Simulation summary

Crystal; Space group; Theory; Result
RaGa2Br8; C2/m; r²SCAN+rVV10; "electron effective mass at 7° from the normal to the bc plane 0.32 mₑ; conduction-band effective mass along b 0.40 mₑ; me* (7° from [001]) 0.49 mₑ"
monoclinic Ca3Cu3O16P4; P2_1/c; r2SCAN meta-GGA; conduction-band effective mass along b 13 mₑ
CaSeO4; I41/amd; r2SCAN meta-GGA; "conduction-band effective mass parallel to the ab plane 0.59 mₑ; electron effective mass along the c axis 0.51 mₑ"
monoclinic AuF9K3Li2; C2/m; r2SCAN meta-GGA; "electron effective mass at 7° from the normal to the bc plane 3.1 mₑ; conduction-band effective mass along b 5.3 mₑ; me* (7° from [001]) 8.6 mₑ"